Task: estimate the BEEF-vdW on rescaled rev-vdW-DF2 geometries result for Mg in place of one Si atom 0.5 Å below the Si/Ti-terminated C54-TiSi2(131) surface (axes a < b < c) (remark: the same calculation in rev-vdW-DF2 missed its lab check on pure metals).
Answer: substitution energy (Mg taken from solid Mg, Si returned to solid Si) 0.48 eV and segregation energy (from the like site 4.6 Å deep, negative if this site is favored) -1.11 eV